DFT (r2SCAN) run on (100) Ca3Si4 surface (C2/c) finished: surface energy = 0.58 J/m^2
DFT (PBE) run on (010) Cd2PtBa surface (Cmcm) finished: surface energy = 0.51 J/m^2
DFT (r2SCAN) run on (0001) La5KH5S4 surface (R3m), alternative termination finished: surface energy = 0.88 J/m^2
r2SCAN+rVV10 run on K3Sb (P63/mmc), (0001) surface finished: surface energy = 0.25 J/m^2
DFT (r2SCAN) run on (110) GaMg surface (I4_1/a) finished: surface energy = 0.70 J/m^2
DFT (r2SCAN) run on (211) TaON surface (P2_13) (remark: perhaps lowered by a distortion) finished: surface energy = 1.16 J/m^2
r2SCAN+rVV10 run on (001) Hg3Rh4Hf4 surface (I4mm) finished: surface energy = 0.76 J/m^2
DFT (r2SCAN) run on (10-11) WTaB6 surface (R3m) finished: surface energy = 3.14 J/m^2
r2SCAN+rVV10 run on KBaPt3Sb3 (P-6), (0001) surface finished: surface energy = 0.38 J/m^2
DFT (r2SCAN) run on (112) Ir2ThSi2 surface (I4/mmm) finished: surface energy = 1.84 J/m^2
DFT (r2SCAN) run on half-Heusler MgPtSb (F-43m), (110) surface finished: surface energy = 0.99 J/m^2
r2SCAN+rVV10 run on (110) Pd2B surface (Pnnm) finished: surface energy = 1.78 J/m^2
DFT (r2SCAN) run on (110) RhCaSi surface (P2_13) finished: surface energy = 0.96 J/m^2
DFT (r2SCAN) run on orthorhombic SrSnO3 (Pnma), (112) surface finished: surface energy = 1.40 J/m^2
DFT (r2SCAN) run on (001) Pa4La surface (P4/nmm) finished: surface energy = 0.57 J/m^2
r2SCAN+rVV10 run on Li2CeN2 (P-3m1), (01-13) surface finished: surface energy = 1.07 J/m^2
rev-vdW-DF2 run on berndtite (SnS2) (P-3m1), (0001) facet finished: surface energy = 0.14 J/m^2
DFT (r2SCAN) run on AcRuGe (I41md), (110) surface finished: surface energy = 1.10 J/m^2
DFT (PBE) run on KAlSi (P4/nmm), (001) surface finished: surface energy = 0.08 J/m^2
DFT (r2SCAN) run on (310) DyCa2Si3 surface (Pnma) finished: surface energy = 0.94 J/m^2
DFT (r2SCAN) run on (10-11) BiPd3Cs2 surface (R-3m) finished: surface energy = 0.11 J/m^2
r2SCAN+rVV10 run on (101) SiSeS surface (I2_12_12_1) finished: surface energy = 0.80 J/m^2
r2SCAN+rVV10 run on (100) SnPb3 surface (Pm-3m) finished: surface energy = 0.48 J/m^2
DFT (PBE) run on (221) La3Ba surface (Pm-3m) (remark: perhaps lowered by a distortion) finished: surface energy = 0.55 J/m^2
r2SCAN+rVV10 run on (110) PoO2 surface (Fm-3m) (remark: perhaps lowered by a distortion) finished: surface energy = 0.81 J/m^2
DFT (r2SCAN) run on (111) Pd2Ba2H surface (Amm2) finished: surface energy = 0.33 J/m^2
DFT (PBE) run on CaSn3 (Pm-3m), (111) surface finished: surface energy = 0.44 J/m^2
DFT (PBE) run on (111) CrB-type YSi surface finished: surface energy = 1.12 J/m^2
r2SCAN+rVV10 run on (110) Ru2ThLa surface (Pm-3m) finished: surface energy = 1.19 J/m^2
r2SCAN+rVV10 run on CsMgCl3 (P63/mmc), (21-31) surface finished: surface energy = 0.33 J/m^2
DFT (PBE) run on (11-21) PtBa surface (P-6m2) finished: surface energy = 0.38 J/m^2
r2SCAN+rVV10 run on (100) rock-salt LaP surface (Fm-3m) finished: surface energy = 0.81 J/m^2